Simulation summary

compound, space group, functional, density of states within about 0.2 eV of the Fermi level [states/eV per atom]
CoMgGe, No. 129, r²SCAN+rVV10, 0.469